Simulation summary

TiMg2O4 in C2/m, no. 12
functional: HSE
calculated E_g: 4.3 eV

Al7Cu in P4/mmm, no. 123
functional: HSE
calculated E_g: 0.0 eV